DFT results

- MgNiP2O7 (C2): r2SCAN+U specific isochoric heat capacity cv at T = 298 K 0.691 J/g·K
- AgZnScF6 (P-31c, trigonal): r2SCAN specific isochoric heat capacity cv at T = 298 K 0.586 J/g·K
- nadorite (PbSbO2Cl): r2SCAN specific isochoric heat capacity cv at T = 298 K 0.277 J/g·K
- chalcopyrite silver indium disulfide: r2SCAN specific isochoric heat capacity cv at T = 298 K 0.322 J/g·K